r2SCAN ΔSCF on r2SCAN+rVV10 geometries predicts that a surface O atom (bonded to H and Ga, and to Zr of the adsorbate; 0.9 Å below the adsorbate-free surface's top heavy atom) beside intact adsorbed Zr(NMe2)4 on non-crystalline InGaZnO4 carrying 6.9 OH per nm² of surface (areal coverage of 0.86 per square nanometer) (remark: its lab check passed, but had no case like this; one small patch, and a learned potential made the glass; the surface is metastable, as it has a lower form; at best metastable, as a reacted form is lower) has an O 1s binding energy (referenced to the vacuum level of the adsorbate-free surface, calibrated to one measured line) of 536.19 eV, a binding energy offset of the oxygen 1s photoemission peak from the substrate's own peak of 1.64 eV, an O 1s XPS shift due to initial-state effects, measured from the substrate's own peak of 0.56 eV and an O 1s XPS shift due to final-state effects, measured from the substrate's own peak of 1.08 eV. r2SCAN-D4/SMD//B3LYP-D4 with no outer waters gives the aqueous conversion of [Ce(SO4)2(H2O)6]⁻ (tricapped trigonal prismatic, doublet, ligand bound by 3 sulfuryl O) to [Ce(SO4)2(H2O)7]⁻ (capped square antiprismatic, doublet, ligand bound by 2 sulfuryl O) (balanced by liquid water; ligand, in any protonation state: sulfate) (remark: not checked against measurements; Ce's f orbital was held fixed, which can move it by several kJ/mol) a Gibbs energy change under standard-state conditions at 25 °C of 13.8 kJ/mol. r2SCAN+rVV10 predicts that rutile TiO2 with 1 La for Ti and 1 Cl for O in 8 formula units (lowest arrangement found, stress-free, space group Imm2) (remark: not checked against measurements) has an average length of the bonds to titanium of 1.915 Å, a shortest nearest-neighbour bond length at Ti sites of 1.745 Å, an ECN of Ti of 5, a maximum displacement of titanium atoms from their ideal sites of 0.58 Å, an average length of the bonds to lanthanum of 2.377 Å and a shortest nearest-neighbour bond length at La sites of 2.312 Å. r2SCAN+rVV10 gives a 4-layer stack of H-MoTe2 in AbA BcB CaC BcB stacking (stacking sequence read from the bottom up, capital letters denote anions) (remark: not checked against measurements) an interlayer binding energy per interface of 21.58 meV Å⁻², an electrostatic potential step Δφ across the slab (vacuum above minus below) of -53.0 mV and an out-of-plane 2D polarization (positive upward) of -0.469 pC/m. DFT (PBEsol) predicts that polar orthorhombic (Pca21) HfO2 ((001) film at -3% biaxial strain) (remark: not checked against measurements) has an a-axis length of 5.071 Å, a cell parameter b of 4.867 Å and a c of 5.149 Å. scalar-relativistic CCSD(T) predicts that a neutral S atom interacting with a neutral V atom in vacuum (lowest-lying state found, central collision (b = 0), energy in the centre-of-mass frame) (remark: not checked against measurements) has a minimum approach distance at an energy of 1 eV of 1.572 Å, a minimum approach distance at an energy of 3 eV of 1.512 Å, a minimum approach distance at an energy of 10 eV of 1.373 Å, a minimum approach distance at an energy of 100 eV of 0.916 Å, a minimum approach distance at an energy of 300 eV of 0.697 Å and a minimum approach distance at an energy of 1000 eV of 0.4603 Å. r2SCAN meta-GGA predicts that a Zn atom (bonded to 4 O; 1.78 Å from the defect) at an O vacancy (charge +2; the missing O was bonded to 2 In and 2 Zn; nearest metals Zn at 1.8 Å, In at 2.3 Å, Zn at 2.9 Å, In at 2.9 Å and Zn at 3.2 Å) in amorphous oxide with a metal composition of In:Ga:Zn = 2:1:2 (remark: such values missed their lab check; a learned potential made the glass) has a ⁶⁷Zn quadrupole coupling C_Q (eQV_zz/h) of 29.8 MHz and an electric-field-gradient (EFG) asymmetry η of 0.47. DFT (PBEsol) gives the Σ33 (441)[1-10] symmetric tilt grain boundary in rock-salt MgO (remark: not checked against measurements) a specific grain boundary energy of 2.094 J m⁻².